Calculated properties

| crystal | symmetry | case | functional | remark | isotropic ¹⁴N hyperfine coupling a [MHz] | axial ¹⁴N hyperfine coupling b (A∥ = a + 2b) [MHz] |
|---|---|---|---|---|---|---|
| wurtzite aluminum nitride | No. 186 | Hf_Al, charge 0, spin 1/2, about Cs symmetry, nucleus: N with 3 Al at 1.87 to 1.90 Å and 1 Hf at 2.10 Å, 2.1 Å from the atom with the most spin | HSE | rough, as it's sensitive to the k-mesh | 4.53 | 1.32 |